Simulation summary

Task: estimate the rev-vdW-DF2 result for adsorbed HfBr on Hf/N-terminated HfN(100).
Answer: smallest bond length between Hf of the adsorbate and N of the surface 2.06 Å, shortest Hf_ads–Hf_surf distance 3.08 Å, smallest bond length between Br of the adsorbate and Hf of the surface 2.85 Å and Hf–Br bond distance in the adsorbate 2.64 Å

Q: What does r²SCAN+rVV10 give for HfCp(NMe2)3 adsorbed on bare β-Si3N4(0001) (coverage 0.67 per nm², intact) (remark: partly dissociated, with a bond stretched by over 18%; the surface is metastable, as it has a lower form; at best metastable, as a reacted form is lower in r2SCAN+rVV10)?
A: The shortest Hf_ads–N_surf bond distance is 2.22 Å, the shortest C_ads–Si_surf bond distance is 1.92 Å, the shortest N_ads–Si_surf bond distance is 1.79 Å, the largest Δd(Hf-C) on adsorption is 1.412 Å, the largest Δd(Hf-N) on adsorption is 0.310 Å and the largest change in C–C bond distance upon adsorption is 0.070 Å.